DFT results

Within DFT (r2SCAN), TiMoN$_{2}$(10-10) surface [P-3m1, trigonal] (t$_{film}$ = 7.4 Å) is found to have a work function of 4.28 eV.
Co$_{2}$PtNiCu$_{4}$(11-20) surface [P3m1, trigonal] (t$_{film}$ = 5.1 Å) was studied in hybrid DFT (HSE06), where its work function equals 4.38 eV.
A (10-10)-oriented film of SrLaIn (thickness t ≈ 10 Å) was studied in DFT-PBEsol, where its work function equals 3.24 eV.
Within r2SCAN+rVV10, CoNi(0001) surface [R-3m, rhombohedral] (t$_{film}$ = 8.0 Å) is found to have a work function of 4.87 eV.
Within optB86b-vdW, the (100) surface of Sc3SnO [P4/mbm] (12.3 Å film) is found to have a work function of 2.92 eV.
CoNiSi$_{4}$(1 0 0) surface [Pmmn, orthorhombic] (t$_{film}$ = 3.8 Å) was studied in DFT (r2SCAN), where its work function equals 4.71 eV.
Within DFT-PBEsol, a neutral Ge vacancy (V$_\text{Ge}$) in a sheet of GeTe (36-site supercell) (remark: doubtful) is found to have a work function of 4.86 eV.
La$_{2}$RuSi(11-20) surface [R3m, rhombohedral] (t$_{film}$ = 6.3 Å) was studied in DFT (r2SCAN), where its work function equals 2.94 eV.
Within hybrid DFT (HSE06), La$_{5}$PSe$_{4}$(1 1 0) surface [I4/mmm, tetragonal] (t$_{film}$ = 9.0 Å) is found to have a work function of 2.37 eV.
Within DFT (r2SCAN), a (001)-oriented film of Ca$_{2}$PtAs$_{2}$ (≈10-Å-thick layer with the outermost As substituted by Bi, indices in the ordered crystal's lattice basis) is found to have a work function of 4.60 eV.
A (100) film of SrPdAuAs2 (about 9 Å thick (on the ordered crystal's own axes), with Cu for the outermost Au) was studied in DFT-PBEsol, where its work function equals 3.97 eV.
Within DFT-PBEsol, the (11-20) surface of GeSi5C2 [P3m1] (8.4 Å film) is found to have a work function of 4.63 eV.